Calculated properties

| Compound | Case | Method | Remark | Result |
|---|---|---|---|---|
| β-Si$_{3}$N$_{4}$(0001), bare and reconstructed | one impact of a neutral 5 eV O atom, perpendicular impact, aimed 1.78 Å laterally from a N atom lying 0.8 Å beneath the top and 0.46 Å from a Si atom 1.9 Å beneath the top, 0 K slab | DFT-r2SCAN | not checked against measurements; one trajectory, not a mean | post-impact energy change, relaxed slab holding the O plus departed species at rest, referenced to the pristine slab plus free projectile -3.12 eV |
| Si(100)-(2×1) with Cl-saturated dimers (1 Cl on each dimer Si) | one impact of a neutral 75 eV Ar atom, normal incidence, aimed 0.1 Å from the highest Si atom, on a line passing 0.75 Å from an Cl 1.9 Å above the top and 0.10 Å from an Si at the top, slab at 0 K | PBEsol on r2SCAN geometries | not checked against measurements; not converged with the k-mesh; a longer run might end differently; one trajectory, not a mean | reaction energy for initial slab + free projectile → relaxed slab + outgoing species at rest 10.19 eV |
| α-quartz SiO2(0001) with 9.7 geminal silanols per nm², after 9.7 exchanges per nm² of OH for Cl | one impact of a neutral 50 eV Ar atom, incident along the normal, aimed at a point 0.1 Å from the highest Si atom, on a line that passes 1.31 Å from Cl 1.5 Å above the top and 0.10 Å from Si at the top, slab at 0 K | RPBE on r2SCAN geometries | not checked against measurements; one trajectory, not a mean | reaction energy for initial slab + free projectile → relaxed slab + outgoing species at rest 8.05 eV |
| reconstructed F-terminated a-Al$_{2}$O$_{3}$ surface | one impact of a neutral 50 eV Ar atom, normal incidence, aimed 0.1 Å from the highest atom (F), path passing 0.07 Å from F 1.3 Å above the top and 0.98 Å from Al at the top, slab at 0 K | RPBE on r2SCAN geometries | not checked against measurements; one trajectory, not a mean; a learned potential made the glass | reaction energy for initial slab + free projectile → relaxed slab + outgoing species at rest 0.84 eV |
| pristine copper (111) surface | one impact of a neutral 50 eV Ar atom, incident axis tilted 30° from the surface normal, two top-layer Cu atoms 0.44 and 1.77 Å off axis, slab T = 0 K | PBEsol on r2SCAN geometries | not checked against measurements; one trajectory, not a mean | reaction energy for initial slab + free projectile → relaxed slab + outgoing species at rest 1.93 eV |
| surface-fluorinated monoclinic HfO$_{2}$($\bar{1}$11) (F areal density 18.3 nm⁻²) | one impact of a neutral 25 eV Xe atom, normal incidence aimed 1.14 Å from F and 1.30 Å from Hf, these being 1.0 Å above and 0.5 Å below the top respectively, slab at 0 K | r2SCAN+rVV10 on r2SCAN geometries | not checked against measurements; one trajectory, not a mean; too near zero to tell its sign | reaction energy for initial slab + free projectile → relaxed slab + outgoing species at rest 0.03 eV |
| free sheet of graphene | one impact of a neutral 50 eV Ar atom, 0 K slab, normal-incidence trajectory whose line lies 0.76 Å and 0.86 Å from two C atoms at the top | r2SCAN+rVV10 on r2SCAN geometries | not checked against measurements; one trajectory, not a mean | reaction energy for initial slab + free projectile → relaxed slab + outgoing species at rest 10.64 eV |
| bare Mo(110) | one impact of a neutral 75 eV Ar atom, incident along the normal, aimed at a point 0.1 Å from the middle of the widest gap between the top atoms, on a line that passes 1.56 Å from Mo at the top and 1.72 Å from Mo at the top, slab at 0 K | PBEsol on r2SCAN geometries | not checked against measurements; an atom ended towards the impact's periodic image; a longer run might end differently; not converged with the k-mesh; one trajectory, not a mean | reaction energy for initial slab + free projectile → relaxed slab + outgoing species at rest 3.04 eV |
| pristine ruthenium (0001) surface | one impact of a neutral 75 eV Ar atom, impact along the surface normal, aimed at 0.1 Å from the centre of the broadest gap between the top-lying atoms, b = 1.46 Å and b = 1.58 Å relative to two top Ru atoms, slab at 0 K | RPBE on r2SCAN geometries | not checked against measurements; a longer run might end differently; not converged with the k-mesh; one trajectory, not a mean | reaction energy for initial slab + free projectile → relaxed slab + outgoing species at rest 3.36 eV |
| bare amorphous InGaZnO4 | one impact of a neutral 15 eV Ar atom, incident along the normal, aimed at a point 0.1 Å from the highest In atom, on a line that passes 1.69 Å from O at the top and 0.10 Å from In 1.2 Å below the top, slab at 0 K | r2SCAN+rVV10 on r2SCAN geometries | not checked against measurements; one trajectory, not a mean; a learned potential made the glass | reaction energy for initial slab + free projectile → relaxed slab + outgoing species at rest 0.65 eV |
| Si0.5Ge0.5(100)-(2×1), with one Cl on each dimer atom | one impact of a neutral 50 eV Kr atom, incident along the normal, on a line that passes 0.53 Å from Cl 2.0 Å above the top and 1.22 Å from Ge at the top, slab at 0 K | DFT-r2SCAN | not checked against measurements; the slab is thin for this impact; a longer run might end differently; one trajectory, not a mean | reaction energy for initial slab + free projectile → relaxed slab + outgoing species at rest 5.30 eV |